Simulation summary

Task: estimate the r²SCAN result for the (100) surface of Np2Pd2In (P4/mbm) (3.8 Å film) (remark: not the ground state).
Answer: spin polarisation of the electronic states near the Fermi level 38.08 % and max. atomic spin moment m$_s$ 4.110 Bohr magnetons